r2SCAN, for the best-conducting or the mean polarisation predicts that HfScSn (space group P4/nmm) (remark: above a zero of ε1 at 1.13 eV that is too damped to count) has an energy of the lowest plasmon for the best-conducting or the mean polarisation of 15.06 eV.
DFT-r2SCAN gives InN4PZn2 (space group Pmn21) a theoretical band gap of 1.86 eV.